Crystal; Case; Method; Remark; Result
reaction Ta((CH3)3CN)(N(CH3)2)* → Ta(N(CH3)2)* + (CH3)3CN* on Al-terminated Al3Ta(110); -; optB88-vdW//rev-vdW-DF2; the same calculation in rev-vdW-DF2 missed its lab check; barrier height from the adsorbed reactant to the transition state 1.72 eV
surface reaction CH2C(O)CHC(CH2)O* → CH2CCHC(CH2)O* + O* on the Si-terminated PtSi(011) surface (axes b < a < c); -; r²SCAN+rVV10//rev-vdW-DF2; "the same calculation in rev-vdW-DF2 missed its lab check; the barrier may be too low, as DFT didn't follow the whole path"; barrier height from the adsorbed reactant to the transition state 1.71 eV
surface reaction CH2CCHC(CH2)OH_ads → CH2CCHC(CH2)O_ads + H_ads on single-crystal Mo(111); -; rev-vdW-DF2; this method missed its lab check; "barrier height from the adsorbed reactant to the transition state 0.16 eV; transition-state energy relative to the gas-phase reactant -3.77 eV"
elementary step SiHN(CH3)2* + * → N(CH3)2* + SiH* on Si-terminated TiSi2(111) in the C54 phase; -; r²SCAN+rVV10//rev-vdW-DF2; the same calculation in rev-vdW-DF2 missed its lab check; barrier height from the adsorbed reactant to the transition state 0.72 eV
reaction Ru(chd)(CO)3* → Ru(cyclo[CH2CHCHCHCHCH])(CO)3* + H* on Ru(0001); chd: 1,3-cyclohexadiene; RPBE//rev-vdW-DF2; -; "barrier height from the adsorbed reactant to the transition state 0.92 eV; transition-state energy relative to the gas-phase reactant -0.27 eV"
dissociation of adsorbed HCl into adsorbed Cl and H on Cu(111); -; optB88-vdW//rev-vdW-DF2; the same calculation in rev-vdW-DF2 missed its lab check; "barrier height from the adsorbed reactant to the transition state 0.25 eV; transition-state energy relative to the gas-phase reactant 0.03 eV"
decomposition of adsorbed SiHN(C(CH3)(NCH(CH3)2))(CH(CH3)2) to adsorbed SiN(C(CH3)(NCH(CH3)2))(CH(CH3)2) and an adsorbed hydrogen atom on the Co/Si-terminated (100) surface of CoSi; -; optB88-vdW//rev-vdW-DF2; the same calculation in rev-vdW-DF2 missed its lab check; barrier height from the adsorbed reactant to the transition state 0.42 eV
SiH2Cl2* dissociation to SiH2Cl* + Cl* on the NiSi(111) surface exposing both Ni and Si; -; rev-vdW-DF2; "this method missed its lab check; the saddle is mainly another motion than the bond's breaking; further bonds break past the saddle"; "barrier height from the adsorbed reactant to the transition state 0.32 eV; transition-state energy relative to the gas-phase reactant -0.08 eV"
CHCC(ads) → CH(ads) + C2(ads) on Al3Ti(110) with Al termination; -; rev-vdW-DF2; this method missed its lab check; barrier height from the adsorbed reactant to the transition state 1.68 eV
cleavage of hydrogen from surface-bound SiH2F2, with SiHF2 and H both staying adsorbed, on NbSi2(10-12) terminated by silicon; -; RPBE//rev-vdW-DF2; -; "barrier height from the adsorbed reactant to the transition state 0.08 eV; transition-state energy relative to the gas-phase reactant -0.08 eV"
dissociation of adsorbed Cp into adsorbed cyclo[CCHCHCHCH] and an adsorbed H atom on W(110); -; rev-vdW-DF2; this method missed its lab check; barrier height from the adsorbed reactant to the transition state 0.91 eV
the reaction (CH3)2NNH2* → CH3N(CH3)NH* + H* on N/Ti-terminated TiN(100); -; RPBE//rev-vdW-DF2; -; "barrier height from the adsorbed reactant to the transition state 0.75 eV; transition-state energy relative to the gas-phase reactant 0.73 eV"
H scission step AlH2(N(CH3)3)* → AlH(N(CH3)3)* + H* on the Al termination of RuAl(100); -; RPBE//rev-vdW-DF2; -; barrier height from the adsorbed reactant to the transition state 0.88 eV
cyclo[CH(CH2CH3)CH2CH2CH2CH2]* → cyclo[C(CH2CH3)CH2CH2CH2CH2]* + H* on Rh(211); -; optB88-vdW//rev-vdW-DF2; the same calculation in rev-vdW-DF2 missed its lab check; "barrier height from the adsorbed reactant to the transition state 0.66 eV; transition-state energy relative to the gas-phase reactant -0.45 eV"
the reaction MoH2* → MoH* + H* on Si-terminated hexagonal MoSi2(10-11); -; r²SCAN+rVV10//rev-vdW-DF2; "the same calculation in rev-vdW-DF2 missed its lab check; the surface itself rearranges; an adsorbed atom has sunk below the surface; the barrier may be far too high, as the path may not begin at the reactant's lowest pose"; barrier height from the adsorbed reactant to the transition state 0.49 eV
splitting of surface-bound Sc(CH3C(CH2)CH3)Br2 into ScBr2 and CH3C(CH2)CH3 adsorbates on the aluminum/scandium-terminated (111) face of Al3Sc; -; optB88-vdW//rev-vdW-DF2; the same calculation in rev-vdW-DF2 missed its lab check; barrier height from the adsorbed reactant to the transition state 0.81 eV
the reaction CH3N* → CH3* + N* on Si-terminated Mo3Si(110); -; rev-vdW-DF2; this method missed its lab check; barrier height from the adsorbed reactant to the transition state 1.80 eV
the reaction Ir(C2H4)2* → Ir(C2H4)* + C2H4* on Si-terminated IrSi(011) (axes b < a < c); -; r²SCAN+rVV10//rev-vdW-DF2; "the same calculation in rev-vdW-DF2 missed its lab check; only an estimate, as no saddle converged"; barrier height from the adsorbed reactant to the transition state 1.45 eV
the reaction CH3CO* → CH3C* + O* on Ni(111); -; r²SCAN+rVV10//rev-vdW-DF2; the same calculation in rev-vdW-DF2 missed its lab check; barrier height from the adsorbed reactant to the transition state 0.85 eV
CH3CH2CH3* ⟶ CH3CH2CH2* + H* at the Ni-terminated (100) facet of δ-phase Ni2Si (lattice constants b < a < c); -; rev-vdW-DF2; this method missed its lab check; "barrier height from the adsorbed reactant to the transition state 0.82 eV; transition-state energy relative to the gas-phase reactant 0.28 eV"
the reaction SiCl2I2* → SiClI2* + Cl* on Si-terminated CoSi2(111); -; rev-vdW-DF2; this method missed its lab check; "barrier height from the adsorbed reactant to the transition state 0.93 eV; transition-state energy relative to the gas-phase reactant 0.36 eV"
the reaction CC(CF3)O* → CF3CO* + C* on Ir(111); -; RPBE//rev-vdW-DF2; -; barrier height from the adsorbed reactant to the transition state 0.63 eV
reaction Al(hfac)(CH3)2* → Al(hfac)(CH3)* + CH3* on Al-terminated θ-CuAl2(001); hfac: hexafluoroacetylacetonate; rev-vdW-DF2; "this method missed its lab check; the barrier may be too low, as DFT didn't follow the whole path"; "barrier height from the adsorbed reactant to the transition state 0.49 eV; transition-state energy relative to the gas-phase reactant -2.01 eV"
the reaction AlH(CH3)2Br* → Al(CH3)2Br* + H* on Al-terminated γ-TiAl(110); -; optB88-vdW//rev-vdW-DF2; "the same calculation in rev-vdW-DF2 missed its lab check; a bond is so stretched that an adsorbate may be little more than its pieces; the saddle has no imaginary mode on a rigid slab"; barrier height from the adsorbed reactant to the transition state 0.00 eV